Simulation summary

Crystal  Space group  System  Method  Result
ordered KTa$_{0.5}$Nb$_{0.5}$O$_3$  P4mm, tetragonal  -  MACE-MPA-0 (machine-learned potential)  heat of formation -2.71 eV atom⁻¹
Li1 Mg1 Pt1 Sn1 (110) surface  F$\bar{4}$3m, cubic  slab thickness = 4.5 Å  DFT-PBEsol  work function Φ 3.96 eV